{"compound": "rock-salt HfN", "space_group": "Fm-3m", "system": "(001) surface, 13.6 Å film", "method": "GGA-PBE", "remark": "doubtful: it includes the strain energy of another functional's geometry", "γ_surf [J/m²]": 1.38}
{"compound": "HfTa2Nb2C5", "space_group": "Imm2", "method": "GGA-PBE", "D(E) averaged from about 0.4 eV below to about 0.4 eV above E_F [states/eV per atom]": 0.313}
{"compound": "Al2O3", "space_group": "R-3", "system": "Ce substituting for Al (site 2 of 3), 1 in 16", "method": "GGA-PBE", "substitution energy [eV]": 1.59}
{"compound": "Mg4SSe2Te", "space_group": "Cm", "system": "neutral Li interstitial, 32-atom supercell", "method": "DFT-LDA", "computed largest spacing between adjacent energy levels near the Fermi level [eV]": 1.726, "computed occupied-unoccupied gap [eV]": 0.000}